First-principles data

We ran r²SCAN+D3(BJ) on NbSn3S7Se [P3m1] and found that its a is 3.606 Å and its lattice parameter c is 24.03 Å.

We ran r2SCAN on Cd3Hg2Te5 [Cm] and found that its a is 8.039 Å, its lattice parameter b is 23.19 Å and its lattice parameter c is 4.643 Å.